1. LuCo3B2 (P6/mmm, no. 191): DFT-HSE06 net magnetic moment μ 0.18 μB/atom
2. YInO3 (P6_3cm, no. 185): r2SCANh (remark: of the electrons alone, at long wavelengths) refr. index 1.96, birefringence 0.0262
3. SmScO3 (Pnma, no. 62): PBE+D3 C33 282 GPa, C44 84.2 GPa, C66 103 GPa
4. Ba5In4Te4S7 (Imm2, no. 44): revPBE heat of formation -1.29 eV atom⁻¹